crystal & symmetry & functional & result \\
\hline
Cs$_{2}$IrF$_{6}$ & P$\bar{3}$m1, #164 & r²SCAN & mean spins with what they induce (Ir) 1 μB \\
CaBiOsO6 & P-31c & r²SCAN & mean spins with what they induce (Os) 0.99 μB \\
FrYMnTe$_{3}$ & Cmcm, #63 & r²SCAN & mean spins with what they induce (Mn) 4.9 μB \\
LaCuNb$_{2}$O$_{7}$Br & P4/mmm, #123 & r²SCAN & mean spins with what they induce (Cu) 0.85 μB \\
Y$_{3}$Mg$_{2}$TiS$_{8}$ & R$\bar{3}$m, #166 & r²SCAN & mean spins with what they induce (Ti) 1 μB \\
AgF$_{2}$ & Cmce, #64 & r²SCAN & mean spins with what they induce (Ag) 0.70 μB \\
Ca$_{2}$RhRuO$_{6}$ & P2$_{1}$/c, #14 & r²SCAN & mean spins with what they induce (Ru) 3 μB \\
TmCrO$_{4}$ & I4$_{1}$22, #98 & r2SCAN+U & mean spins with what they induce (Cr) 1 μB \\
CaFeSnF$_{6}$ & P4$_{2}$nm, #102 & r2SCAN+U & mean spins with what they induce (Fe) 4 μB \\
NaCo2(SeO4)2(OH)·H2O & Cm & r2SCAN+U & mean spins with what they induce (Co) 3 μB \\
CuVP$_{2}$S$_{6}$ & P1, #1 & r2SCAN+rVV10 & mean spins with what they induce (V) 2 μB \\
SrVO$_{3}$ & P2$_{1}$/m, #11 & r2SCAN+U & mean spins with what they induce (V) 1 μB \\
KReH$_{2}$Br$_{8}$ & P$\bar{1}$, #2 & r2SCAN+rVV10 & mean spins with what they induce (Re) 2 μB \\
Cr$_{2}$UO$_{6}$ & P$\bar{3}$1m, #162 & r²SCAN & mean spins with what they induce (Cr) 2.91 μB \\
HfVO4 & P2/c & r2SCAN+U & mean spins with what they induce (V) 1 μB \\
K$_{2}$TcBr$_{5}$Cl & I4mm, #107 & r2SCAN+rVV10 & mean spins with what they induce (Tc) 3 μB \\